First-principles data

## Co impurity at the fcc Rh Σ9 (221)[11̄0] symmetric tilt GB, occupying Rh lattice sites, 2.31 solutes per nm²
DFT (PBEsol) results
moment on the Co solute atom: 1.52 μ_B